First-principles data

## Zn substituting for Cu at the Σ5 (310)[001] symmetric tilt grain boundary in θ-CuAl2, areal solute density 1.1 atoms/nm²
GGA-PBEsol results
remark: not checked against measurements; may include another fault beside the boundary; the solute's site lies off the boundary plane
segregation energy relative to the equivalent site in bulk CuAl2 (negative if bound), most stable site: 0.00 eV